Simulation summary

SiMe3(NMe2) adsorbed on hydroxylated monoclinic HfO2(001), with 7.6 bridging OH per nm², coverage 0.95 per nm², intact by r2SCAN+rVV10 -> shortest bond from adsorbate H to surface Hf 2.68 Å, d_min(H···N) for O-H···N hydrogen bonds donated by the surface 1.69 Å, largest change in Si-N bond length on adsorption 0.030 Å, largest change in C-N bond length on adsorption 0.015 Å, largest change in Si-C bond length on adsorption -0.010 Å